Compound & Symmetry & Case & Functional & Remark & Result \\
\hline
wurtzite zinc monoxide & - & arsenic incorporated on the oxygen sublattice (AsO), M$_{tot}$ = 1 μ_B at q = +2, M$_{tot}$ = 2 μ_B at q = +1, metastable state at q = +2 & r²SCAN & one charge is never the lowest (negative U); one charge would lose its carrier to a band; from an extrapolated curve; such barriers missed their lab check, and real ones can be far lower & classical electron-capture energy barrier from the crossing of the configuration-coordinate curves, initial charge +2 0.98 eV; activation barrier for capture of an electron at charge +2, Marcus model 0.81 eV; Marcus activation energy for hole capture by the defect in charge state +1 0.29 eV \\
hafnium zirconate & Pc & gold incorporated on the hafnium sublattice (AuHf), total magnetization (μB): 1 for q = -2, 0 for q = -3 & DD-r²SCAN & it has rearranged away from the named sites; one vibration describes it poorly; the host also self-traps holes; such barriers missed their lab check, and real ones can be far lower & classical h⁺ capture barrier (CCD curve crossing, q$_{initial}$ = -3) 2.16 eV; Marcus activation energy for hole capture by the defect in charge state -3 0.69 eV \\
rutile TiO2 & P42/mnm & Ru on Ti's site, net spin 1 μB at charge -1 and 0 μB at charge -2 & DD-r²SCAN & depends on the cell's size; the host also self-traps holes; such barriers missed their lab check, and real ones can be far lower & classical h⁺ capture barrier (CCD curve crossing, q$_{initial}$ = -2) 2.23 eV \\
diamond cubic elemental silicon & - & platinum-carbon pair (Pt$_{Si}$–C$_{i}$), M$_{tot}$ = 1 μ_B at q = +1, M$_{tot}$ = 0 μ_B at q = 0, metastable state at q = +1 & DD-r²SCAN & the same atoms are lower as another defect; the spin is unsure; from an extrapolated curve; such barriers missed their lab check, and real ones can be far lower & classical h⁺ capture barrier (CCD curve crossing, q$_{initial}$ = 0) 0.01 eV \\
o-hafnium(IV) oxide & Pca2$_1$ & strontium incorporated on the hafnium sublattice (SrHf), total magnetization (μB): 1 for q = -1, 0 for q = -2 & HISS & one charge is never the lowest (negative U); from an extrapolated curve; such barriers missed their lab check, and real ones can be far lower & classical h⁺ capture barrier (CCD curve crossing, q$_{initial}$ = -2) 0.00 eV \\
4H-SiC & P63mc & vacancy of Si next to interstitial F, on the quasi-cubic site of Si, net spin 1 μB at charge -2 and 0 μB at charge -3 & HISS & such barriers missed their lab check, and real ones can be far lower & classical electron-capture energy barrier from the crossing of the configuration-coordinate curves, initial charge -2 0.01 eV; activation barrier for capture of an electron at charge -2, Marcus model 0.01 eV \\
wurtzite GaN & P63mc & Cd on Ga's site next to a vacancy of Ga, net spin 3 μB at charge -1 and 2 μB at charge -2 & r²SCAN & the spin is unsure; the pair isn't bound at some charges; from an extrapolated curve; such barriers missed their lab check, and real ones can be far lower & classical h⁺ capture barrier (CCD curve crossing, q$_{initial}$ = -2) 0.77 eV \\
monoclinic gallium sesquioxide & - & calcium-vacancy pair (CaGa–VGa), first Ga site 4-coordinate by O, mean 1.84 Å, second Ga site 4-coordinate by O, mean 1.84 Å, spin-only moments 4 μB (charge +2) and 3 μB (charge +1), charge +1 in a higher-lying local minimum & HSE & it has rearranged away from the named sites; one charge is never the lowest (negative U); the same atoms are lower as another defect; the spin is unsure; the carrier changes its orbital on the way; the host also self-traps holes; from an extrapolated curve; such barriers missed their lab check, and real ones can be far lower & classical h⁺ capture barrier (CCD curve crossing, q$_{initial}$ = +1) 0.05 eV; Marcus activation energy for hole capture by the defect in charge state +1 0.05 eV \\
wurtzite aluminium nitride & - & carbon incorporated on the aluminum sublattice (CAl), total magnetization (μB): 0 for q = +1, 1 for q = 0 & DD-r²SCAN & one vibration describes it poorly; the carrier changes its orbital on the way; from an extrapolated curve; such barriers missed their lab check, and real ones can be far lower & classical electron-capture energy barrier from the crossing of the configuration-coordinate curves, initial charge +1 0.03 eV \\